Simulation summary

Compound & System & Functional & Remark & ¹⁷O quadrupolar coupling constant C_Q [MHz] \\
\hline
a-InGaZnO$_4$ & O atom (bonded to 1 In and 3 Zn; 3.44 Å from the defect) at an O vacancy (charge 0; the missing O was bonded to 2 Ga and 1 Zn; nearest metals Ga at 1.3 Å, Zn at 1.9 Å, Ga at 2.5 Å, Ga at 3.1 Å and Zn at 3.4 Å) & HSE06 on r²SCAN geometries & such values missed their lab check; a learned potential made the glass & -2.92 \\